Formula & Symmetry & System & lab value & Method & Remark & Result \\
\hline
ordered Sn₀.₅Si₀.₂₅Ge₀.₂₅O₂ & Imm2, orthorhombic & - & - & PBEsol & - & hole eff. mass (directional harmonic avg.) 1.373 mₑ \\
Al₄P₂AsBi & Pmm2, orthorhombic & pressurized to 1.5 GPa & - & rSCAN & - & calculated band gap 0.17 eV \\
TiTaSi₂ & Pm, monoclinic & pressurized to 2.5 GPa & - & r2SCAN & - & longest Si–neighbour distance in the first coordination sphere 2.937 angstrom; ΔV/V -1.610 % \\
NaTaSe3 & R3c & - & - & PBEsol & doubtful & static dielectric constant ε_0 77.8 \\
PbSi2N4 & Cc & - & - & HSE06@PBE & - & calculated band gap 1.93 eV \\
Ga₂Al₄As₃Sb₃ & Cm, monoclinic & (100) biaxial strain, ε = +0.75% & - & PBEsol & - & longest Sb–neighbour distance in the first coordination sphere 2.679 angstrom; perpendicular strain ε_⊥ along the (100) normal -0.749 % \\
MnNi₆Pt & P4/mmm, tetragonal & - & - & MACE-MPA-0 (machine-learned potential) & without LO-TO splitting & ω_max(Γ) 240 cm-1 \\
VGe₂Sb & R3m, rhombohedral & (0001) biaxial strain, ε = +0.8% & - & PBEsol & - & length of lattice vector a 3.661 angstrom; c lattice constant 19.98 angstrom; calculated density 6.827 g/cm^3; average distance from each atom to its closest neighbor 2.577 angstrom; shortest Ge–neighbor distance in the first coordination shell 2.525 angstrom; longest Ge–neighbour distance in the first coordination sphere 3.024 angstrom \\
α-quartz-type ferric orthophosphate & P3₁21, trigonal & - & formation enthalpy -1267 kJ/mol (α, 298 K) & r2SCAN & not the ground state & formation energy per atom -2.14 eV atom⁻¹ \\
YVZr₂ & P3m1, trigonal & - & - & LDA & - & DOS within ~0.4 eV of E_F 1.479 states/eV per atom; spin polarization around the Fermi energy 0.78 %; largest atomic spin magnetic moment 0.951 Bohr magnetons \\
AlB2-type hafnium diboride & P6/mmm, hexagonal & ε_[0001] = +1.6%, uniaxial & - & LDA & - & DOS within ~0.2 eV of E_F 0.098 states/eV per atom; strain energy per atom 2.862 meV per atom; tension-positive uniaxial stress 6.785 GPa \\
CoAg & P6̄m2, hexagonal & ε_[11̄00] = -1.2%, uniaxial & - & SevenNet-0 (machine-learned potential) & - & atomic volume 14.5 Å³ per atom \\
PbSi₂Ge₃ & Cm, monoclinic & - & - & PBE & - & atomic volume 25.3 Å³ per atom \\
Ta₂W₃CN₄ & P3m1, trigonal & - & - & PBEsol & - & DOS within ~0.2 eV of E_F 0.415 states/eV per atom \\
RuAg₂ & Fm3̄m, cubic & - & - & PET-OMat-S (machine-learned potential) & - & formation energy per atom 1.06 eV atom⁻¹ \\
TaSi & P6₃/mmc, hexagonal & pressurized to 3 GPa & - & MACE-MPA-0 (machine-learned potential) & - & atomic volume 20.4 Å³ per atom \\